1. polar orthorhombic (Pca2_1) ZrO₂, V on 12.5% of cation sites, compensating cation vacancies on 3.12% of cation sites, zero external stress, one Zr₂₇V₄O₆₄ SQS supercell, one domain, index 1 for the long axis and 3 for the polar axis, pointing along P relative to fluorite: DFT (r2SCAN) (remark: not checked against measurements) piezoelectric constant e33 -1.37 C/m², piezoelectric constant e31 -1.78 C/m², piezoelectric constant e32 -1.76 C/m², piezoelectric constant e15 -0.32 C/m², piezoelectric constant e24 0.81 C/m²
2. Hf₀.₅Zr₀.₅O₂ (Pca2₁), single-domain (011) epitaxial film at +1% in-plane biaxial strain, single Hf₁₆Zr₁₆O₆₄ SQS, 1 ∥ long axis, 3 ∥ polarization defined relative to the fluorite phase: DFT (r2SCAN) (remark: not checked against measurements) piezoelectric constant e33 -1.50 C/m², piezoelectric constant e31 -2.50 C/m², piezoelectric constant e32 -1.86 C/m², piezoelectric constant e15 -0.45 C/m², piezoelectric constant e24 0.63 C/m²
3. polar orthorhombic (Pca21) HfO₂ with Sr on 6.25% of the cation sites and compensating vacancies on 3.12% of the O sites, single-domain (111) epitaxial film at 0% in-plane biaxial strain, single Hf₃₀Sr₂O₆₂ SQS, 1 ∥ long axis, 3 ∥ polarization defined relative to the fluorite phase: DFT-PBEsol (remark: not checked against measurements) piezoelectric constant e33 -1.29 C/m², piezoelectric constant e31 -1.29 C/m², piezoelectric constant e32 -1.56 C/m², piezoelectric constant e15 -0.27 C/m², piezoelectric constant e24 0.50 C/m²
4. wurtzite Al0.67Sc0.33N with Zn on 4.17% of the cation sites and Si on 4.17% of the cation sites, stress-free, one quasi-random Al28Sc16Si2Zn2N48 cell, single domain: DFT-PBEsol (remark: not checked against measurements) piezoelectric constant e33 2.64 C/m², piezoelectric constant e31 -0.74 C/m², piezoelectric constant e15 -0.27 C/m², piezoelectric constant e31,f of a clamped film -2.61 C/m²